Ca2Ag(PO4)2 (P-1) | r2SCAN | bulk modulus B0: 73 GPa
AlClF4 (P2_1/c) | r2SCAN | bulk modulus B0: 37 GPa
H2Mn3O4 (I2_13) | r2SCAN+U | bulk modulus B0: 66 GPa
Co2HfSi (Fm-3m) | r2SCAN | bulk modulus B0: 205 GPa
Fe4Be21B3 (R-3m) | r2SCAN | bulk modulus B0: 160 GPa
CHf2N3Zr2 (R-3m) | r2SCAN | bulk modulus B0: 263 GPa
Fe2NiO6Ta (P1) | r2SCAN+U | bulk modulus B0: 187 GPa
Co7H (R-3m) | r2SCAN | bulk modulus B0: 207 GPa
Fe5GaGeS16Zn5 (P1) | r2SCAN | bulk modulus B0: 39 GPa
Bi12NiO20 (C2) | r2SCAN+U | bulk modulus B0: 51 GPa
AlBe2N4Nb (I-42m) | r2SCAN+rVV10 | bulk modulus B0: 194 GPa
AgZn2InSe3S (P1) | r2SCAN+rVV10 | bulk modulus B0: 64 GPa
FeN2Na2 (Ibam) | PBEsol | bulk modulus B0: 72 GPa
CuNi4Pd5 (P4/mmm) | r2SCAN | bulk modulus B0: 190 GPa
Fe2Te3 (C2/m) | r2SCAN+rVV10 | bulk modulus B0: 51 GPa
NiPdCu2 (P4/mmm) | r2SCAN | bulk modulus B0: 170 GPa
FeMo2O8Rb (P-3) | r2SCAN+U | bulk modulus B0: 15 GPa
Fe4NbZr (F-43m) | PBEsol | bulk modulus B0: 193 GPa
BNi4Si3 (Pm) | r2SCAN | bulk modulus B0: 195 GPa
Mn4NbSb2Ti (P4/mmm) | r2SCAN | bulk modulus B0: 70 GPa
Al8Fe3LiPd4 (Pm-3m) | r2SCAN | bulk modulus B0: 135 GPa
Sr9La6Al6Re2Tc2O35 (C2/m) | r2SCAN | bulk modulus B0: 170 GPa
AsMnTeY (Pmmn) | r2SCAN+rVV10 | bulk modulus B0: 64 GPa
AlCo7Ni2 (P4/mmm) | r2SCAN | bulk modulus B0: 198 GPa
MgSO3·5H2O (P1) | r2SCAN+rVV10 | bulk modulus B0: 39 GPa
C2Hf2NTa (Immm) | r2SCAN | bulk modulus B0: 286 GPa
GeO4Ti (Cmcm) | r2SCAN | bulk modulus B0: 107 GPa
TeTm (P6_3/mmc) | r2SCAN | bulk modulus B0: 69 GPa [experiment: TeTm (Fm-3m): bulk modulus 46 GPa]
TaReB4 (Pmma) | r2SCAN | bulk modulus B0: 307 GPa
Ba4FMn2O11SbTa (I4mm) | r2SCAN | bulk modulus B0: 147 GPa
Mg2PdPt (I4/mmm) | r2SCAN | bulk modulus B0: 121 GPa
Z-phase CrNNb | PBEsol | bulk modulus B0: 307 GPa